{"formula": "gaseous RuO2F", "case": "name: fluorodioxoruthenium", "xc": "PBE0-D3(BJ)//ωB97X-D3(BJ)", "remark": "not checked against measurements; the double hybrid and the other functionals disagree; a ground state's spin is unsure", "IE_ad [eV]": 10.80}
{"formula": "gaseous InCl2(NC4H8)", "case": "name: dichloro(pyrrolidino)indium", "xc": "ωB97M-V//ωB97X-D3(BJ)", "remark": "not checked against measurements; the ion is at best metastable", "IE_ad [eV]": 7.72}
{"formula": "gaseous Hf(NMe2)", "case": "name: (dimethylamido)hafnium", "xc": "B2GP-PLYP-D3(BJ)//ωB97X-D3(BJ)", "remark": "not checked against measurements", "IE_ad [eV]": 5.80}
{"formula": "gaseous (SiMe2OMe)2O", "case": "name: 1,3-dimethoxytetramethyldisiloxane", "xc": "B2GP-PLYP-D3(BJ)//ωB97X-D3(BJ)", "remark": "not checked against measurements", "IP_ad (cation rearranges during geometry optimization) [eV]": 8.53}
{"formula": "gaseous La(OMe)", "case": "name: methoxolanthanum", "xc": "r²SCAN-D4//ωB97X-D3(BJ)", "remark": "not checked against measurements", "IE_ad [eV]": 5.24, "vertical electron affinity EA_v [eV]": 0.47, "electron affinity E(optimized neutral) − E(optimized anion) [eV]": 0.51, "vertical detachment energy of the anion [eV]": 0.58}
{"formula": "gaseous CdMe2", "case": "name: dimethylcadmium", "xc": "PBE0-D3(BJ)//ωB97X-D3(BJ)", "remark": "not checked against measurements", "IE_ad [eV]": 8.40}
{"formula": "gaseous AlHCl", "case": "name: chlorohydridoaluminium", "xc": "PBE0-D3(BJ)//ωB97X-D3(BJ)", "IE_ad [eV]": 7.55}
{"formula": "gaseous Ni(CO)2", "case": "name: dicarbonylnickel", "xc": "PBE0-D3(BJ)//ωB97X-D3(BJ)", "remark": "the double hybrid and the other functionals disagree", "IE_ad [eV]": 7.50}
{"formula": "gaseous BuPO3H2", "case": "name: butylphosphonic acid", "xc": "ωB97M-V//ωB97X-D3(BJ)", "remark": "not checked against measurements", "IP_ad (cation rearranges during geometry optimization) [eV]": 8.54}
{"formula": "gaseous RuMeF2", "case": "name: difluoro(methyl)ruthenium", "xc": "PBE0-D3(BJ)//ωB97X-D3(BJ)", "remark": "not checked against measurements; a ground state's spin is unsure", "IE_ad [eV]": 9.55}
{"formula": "gaseous HfCl3(C2H4)", "case": "name: trichloro(ethylene)hafnium", "xc": "ωB97M-V//ωB97X-D3(BJ)", "remark": "not checked against measurements", "IE_ad [eV]": 7.09}
{"formula": "gaseous GaMe2Ph", "case": "name: dimethyl(phenyl)gallium", "xc": "r²SCAN-D4//ωB97X-D3(BJ)", "remark": "not checked against measurements", "IE_ad [eV]": 8.17, "electron affinity E(optimized neutral) − E(optimized anion) [eV]": 0.25, "vertical detachment energy of the anion [eV]": 0.98}